Simulation summary

Formula & System & Functional & Remark & Electronic energy of the singlet relative to the triplet [eV] \\
\hline
gaseous WCl5(py)⁻ & triplet, anion of: pentachloro(pyridine)tungsten & ωB97M-V//ωB97X-D3(BJ) & the singlet is spin-contaminated, so the true gap is probably about twice this & 0.33 \\
gaseous MnCp(CO)(N2) & name: carbonyl(cyclopentadienyl)(dinitrogen)manganese & PBE0-D3(BJ)//ωB97X-D3(BJ) & the singlet is spin-contaminated, so the true gap may differ much; a ground state's spin is unsure & 0.40 \\
gaseous Ni(OH)(iPr-amd) & name: (N,N'-diisopropylacetamidinato)(hydroxo)nickel & B2GP-PLYP-D3(BJ)//ωB97X-D3(BJ) & the singlet is spin-contaminated, so the true gap may differ much & 0.50 \\